Simulation summary

## orthorhombic ordered Ge₀.₂₅Si₀.₇₅O₂ (No. 65), -2.25% [010] uniaxial strain, lateral dimensions fixed
GGA-PBE results
electron effective mass: 0.42 m_e

## InAlO3 (R3)
GGA-PBE results
mean atomic volume: 12 Å³ per atom

## monoclinic ordered Mg₀.₅Cd₀.₅GeO₂ (No. 6)
GGA-PBE results
computed smallest valence-to-conduction band gap at the same k-point: 2.156 eV

## rhombohedral ordered In₀.₅Ga₀.₅P₀.₅Sb₀.₅ (No. 160), at p = 3 GPa
r²SCAN results
computed energy gap: 0.6 eV

## orthorhombic ordered Sc₂FeIn₀.₅Al₀.₅ (No. 47)
GGA-PBE results
ρ_calc: 4.965 g/cm^3
average nearest-neighbor distance: 2.787 Å
lattice parameter a: 3.217 Å
unit-cell parameter b: 6.434 Å
unit-cell edge length c: 7.002 Å
avg. NN distance at the Fe site (8 neighbors): 2.712 Å

## tetragonal ordered W₀.₆Mo₀.₄ (No. 139)
PET-OMAD-S (machine-learned potential) results
heat of formation: 0.0 eV atom⁻¹

## cubic CoSbS (cobalt sulfoantimonide) (No. 198), under biaxial strain of -2.4% in the (001) plane
GGA-PBEsol results
remark: without LO-TO splitting
highest Γ-point phonon frequency: 372 cm-1

## tetragonal Ni₃Ru₃ScZr (No. 115), under uniaxial strain of +1.6% in the [110] direction
GGA-PBEsol results
computed energy gap: 0.0 eV

## orthorhombic ordered Ge₀.₃₇₅Si₀.₆₂₅ (No. 38), under biaxial strain of +2% in the (100) plane
GGA-PBEsol results
lattice parameter a: 3.868 Å
unit-cell parameter b: 7.953 Å
unit-cell edge length c: 11.23 Å
ρ_calc: 3.443 g/cm^3
average nearest-neighbor distance: 2.394 Å
minimum distance from Ge to its nearest neighbors: 2.402 Å

## triclinic ordered Sn₀.₂₅Ge₀.₂₅Si₀.₅O₂ (No. 1), under uniaxial strain of -0.75% in the [001] direction
r²SCAN results
longest center-to-vertex distance in the O coordination polyhedron: 1.955 Å

## monoclinic ordered Ga₀.₁₂₅Al₀.₈₇₅As₀.₅Sb₀.₅ (No. 8)
HSE06@PBE results
computed energy gap: 1.1 eV

## YAlN2 (P3m1)
GGA-PBEsol results
arithmetic mean of the Voigt and Reuss shear moduli: 42.56 GPa
VRH-averaged elastic modulus E: 115.8 GPa
C11: 200.0 GPa
C12: 92.71 GPa
C13: 113.8 GPa